Calculated properties

* AlInCdTe4 [I-4, tetragonal]: HSE06+D3 theoretical band gap 2.01 eV
* Nb2Sr6O11 [P1, triclinic]: r2SCANh theoretical band gap 4.90 eV
* Sn3Ti7H2 [Cmmm, orthorhombic]: r²SCAN theoretical band gap 0.00 eV
* CaP [P-62m]: DD-r2SCANH theoretical band gap 1.26 eV
* TaLaBa2O6 [C2/m, monoclinic]: r²SCAN theoretical band gap 4.13 eV
* ScSI [Pmmn, orthorhombic]: r2SCAN+rVV10 theoretical band gap 1.99 eV
* Al3AuTa2 [P6_3/mmc, hexagonal]: r²SCAN theoretical band gap 0.00 eV
* double perovskite NbInBa2O6: r2SCANh theoretical band gap 4.94 eV
* chalcopyrite AlCuS2: HSE theoretical band gap 3.17 eV; vs lab value: band gap 3.5 eV (chalcopyrite, 298 K)
* CuMg2Sc [I4/mmm, tetragonal]: r²SCAN theoretical band gap 0.00 eV
* Cs2I4O11 [P6_3, hexagonal]: HSE theoretical band gap 4.33 eV
* In2RaP2 [P6_3/mmc, hexagonal]: G0W0 with spin-orbit coupling theoretical band gap 0.53 eV
* Th2CN4 [P-3m1, trigonal]: HSE theoretical band gap 3.11 eV
* Bi2Sc4O9 [P1]: r2SCANh theoretical band gap 3.65 eV
* InB3O6 [C2, monoclinic]: r2SCANh theoretical band gap 5.12 eV
* SnCa2O4 [Pbam, orthorhombic]: DD-r2SCANH with spin-orbit coupling theoretical band gap 5.78 eV; vs lab value: band gap 5.05 eV